DFT results

Within r²SCAN, NaZnSb in #129 ((001) in-plane biaxial strain of +3%) is found to have a N(E) within ~0.2 eV of E_F of 0.119 states/eV per atom, an energy difference ΔE with respect to the unstrained lattice of 9.900 meV/atom and an avg. in-plane stress (+ = tension) of 2.089 GPa.
Within GFN1-xTB (tight binding), Ge₇C in #215 (under biaxial strain of +1.6% in the (111) plane, other dimensions fixed) is found to have a N(E) within ~0.2 eV of E_F of 0.096 states/eV per atom, an energy difference ΔE with respect to the unstrained lattice of 6.408 meV/atom and an avg. in-plane stress (+ = tension) of 2.895 GPa.
Ru₂PtNiAl₄ in #99 was studied in r²SCAN, where its N(E) within ~0.2 eV of E_F equals 0.367 states/eV per atom, its G_VRH equals 102.3 GPa, its E_Hill equals 262.7 GPa, its elastic stiffness constant C11 equals 300.4 GPa, its elastic stiffness constant C12 equals 162.0 GPa and its elastic stiffness constant C13 equals 134.1 GPa.
Si₄CSn₃ in #25 ((001) in-plane biaxial strain of -2%) was studied in PBEsol, where its N(E) within ~0.2 eV of E_F equals 0.194 states/eV per atom, its energy difference ΔE with respect to the unstrained lattice equals 6.766 meV/atom and its avg. in-plane stress (+ = tension) equals -2.438 GPa.
Ba₂IrN₆ in #225 was studied in HSE06, where its N(E) within ~0.2 eV of E_F equals 1.022 states/eV per atom.
MnFe3Co3Ni in P4mm was studied in PBEsol, where its N(E) within ~0.2 eV of E_F equals 0.861 states/eV per atom, its spin polarization around the Fermi energy equals -62.27 % and its highest spin magnetic moment among all atomic sites equals 3.198 Bohr magnetons.
MgLaNi2Ga2 in P-3m1 was studied in vdW-DF-cx, where its N(E) within ~0.2 eV of E_F equals 0.621 states/eV per atom.
Within AM05, Pd₃Pb in #221 is found to have a N(E) within ~0.2 eV of E_F of 0.345 states/eV per atom and an average Fermi velocity of 2.055 10⁵ m/s.
Within r2SCAN+SOC, Ru₃Ga₂B₂ in #65 (uniaxial [001] strain of +3.6%, laterally clamped) is found to have a N(E) within ~0.2 eV of E_F of 0.520 states/eV per atom.
Within PBEsol, GeTi2C2Sn in I-4m2 (on the lattice of GeSi2C2Sn) is found to have a N(E) within ~0.2 eV of E_F of 0.404 states/eV per atom.
PtRuCu₂Al₆ in #156 was studied in GAM, where its N(E) within ~0.2 eV of E_F equals 0.283 states/eV per atom.
TiAl₂ in #65 (under biaxial strain of +2.25% in the (100) plane, other dimensions fixed) was studied in N12, where its N(E) within ~0.2 eV of E_F equals 0.446 states/eV per atom, its energy difference ΔE with respect to the unstrained lattice equals 10.06 meV/atom and its avg. in-plane stress (+ = tension) equals 4.795 GPa.